Within r2SCAN+rVV10, KSeH in P21/m is found to have a theoretical E_gap of 3.3 eV.
RbZnP in P63/mmc was studied in r2SCAN+rVV10, where its V/N equals 26 Å3/atom.
The (0001) surface plane of NaNdS2 in R-3m was studied in DFT (r2SCAN), where its E_surf equals 0.5 J/m².
Within DFT (r2SCAN), W5BP2 in I4/mcm is found to have a net magnetic moment μ of 0.0 μB/atom.
Within DFT (r2SCAN), MgPt(CN)2 in R-3m is found to have a mass per unit volume of 6.21 g/cc, an E_hull (compound itself excluded from the hull) of 251 meV/atom, a cohesive energy of the solid of 5.62 eV atom⁻¹ and a Fermi-level density of states of 0.09 per eV per atom.
MgBe(SO4)2 in C2 was studied in hybrid DFT (HSE06), where its theoretical E_gap equals 8.1 eV.
Li5NS in P63/mmc was studied in r2SCAN+rVV10, where its E_form equals -0.8 eV atom⁻¹.
Within r2SCAN+rVV10, GeO2 in P-3m1 is found to have a mass per unit volume of 5.38 g/cc, an E_hull (compound itself excluded from the hull) of 192 meV/atom and a cohesive energy of the solid of 4.96 eV atom⁻¹. Experiment gives GeO2 (phase not stated) a density of 4.228 g/cm³ (given as specific gravity). Experiment gives GeO2 (rutile, P42/mnm) a cohesive energy of 340.9 kcal/mol.
CaHfF6 in Fm-3m was studied in hybrid DFT (HSE06), where its theoretical minimum vertical gap between the valence and conduction bands equals 9.53 eV.
half-Heusler LiInSn was studied in r2SCAN+rVV10, where its E_form equals -0.3 eV atom⁻¹.
BaCo2Ga9 in P6/mmm was studied in DFT (r2SCAN), where its bulk modulus equals 86 GPa.
Within r2SCAN+U, K2Tl2Ni3Cl10 in C2/m is found to have a largest atomic magnetic moment of 1.67 μB, a saturation magnetization of 0.00 T and an energy of the lowest non-ferromagnetic order relative to the ferromagnetic state of -33 meV per magnetic atom.
Within DFT (r2SCAN), BaLuCuS3 in Cmcm is found to have a bulk modulus of 62 GPa.
BaGaSi in P-6m2 was studied in r2SCAN+rVV10, where its V/N equals 26 Å3/atom.
Within r2SCAN+rVV10, Zn2CoSe3·8H2O in Pmn21 is found to have a V/N of 12 Å3/atom.
Na4LiAu3O4 in Cm was studied in DD-r2SCANH with spin-orbit coupling, where its DD-r2SCANH minimum direct gap minus fundamental gap equals 0.50 eV.
Within DD-r2SCANH with spin-orbit coupling, K2NiF4-type Rb2MgF4 is found to have a theoretical E_gap of 12.3 eV.
Within r2SCAN+rVV10, LaNd2Ta3O12 in Cmc21 is found to have a V/N of 13 Å3/atom.
Within hybrid DFT (HSE06), akermanite Ca2MgSi2O7 is found to have a theoretical minimum vertical gap between the valence and conduction bands of 6.75 eV and a mass per unit volume of 2.95 g/cc. Measurements on it find a density of 2.944 g/cm³ (akermanite, from X-ray cell).
LiPtZn2 in Fm-3m was studied in DFT (r2SCAN), where its V/N equals 14 Å3/atom.
MgBe2(PO4)2 in C2 was studied in hybrid DFT (HSE06), where its E_form equals -2.6 eV atom⁻¹.
KNiMn3O8 in R-3m was studied in r2SCAN+U, where its E_form equals -1.7 eV atom⁻¹.
CuCl2 in I-42d was studied in DFT (r2SCAN), where its E_form equals -0.7 eV atom⁻¹. Experiment gives CuCl2 (C2/m) a formation enthalpy of -220.1 kJ/mol (298 K).
Na2NiTiO4 in Pmma was studied in r2SCAN+U, where its V/N equals 11 Å3/atom.
NaF3 in R-3m was studied in DFT-PBE, where its theoretical E_gap equals 2.1 eV.
Within r2SCAN+rVV10, CrVO3 in P1 is found to have a V/N of 10 Å3/atom.
Within r2SCAN+rVV10, NaNi3CoO8 in P-3m1 is found to have a shear modulus of elasticity of 53 GPa and a Young's modulus of 133 GPa.
Ti2Fe3P in P63/mmc was studied in DFT (r2SCAN), where its largest atomic magnetic moment equals 2.26 μB, its saturation magnetization equals 0.70 T and its absolute DOS spin polarization at EF equals 6 %.
Within r2SCAN+U, LiMn4CrO6 in C2 is found to have a largest atomic magnetic moment of 4.20 μB, a saturation magnetization of 0.29 T and an energy of the lowest non-ferromagnetic order relative to the ferromagnetic state of -52 meV per magnetic atom.
Within PBEsol, quasi-harmonic to first order, Li4ZrTiN4 in P2 is found to have an αL (directional mean, 300 K, PBEsol) of 13.2 10⁻⁶/K, an average linear thermal expansion coefficient from 300 to 1000 K calculated with PBEsol of 15.9 10⁻⁶/K, a thermodynamic Gruneisen parameter γth from PBEsol at T = 300 K of 1.43 and an αV BT (300 K, PBEsol) of 4.40 MPa/K.
(C2H3N)(CNI) in R3m was studied in r2SCAN+D4, where its V/N equals 16 Å3/atom.
Within hybrid DFT (HSE06), Na2UF8 in I4/mmm is found to have a theoretical E_gap of 4.7 eV.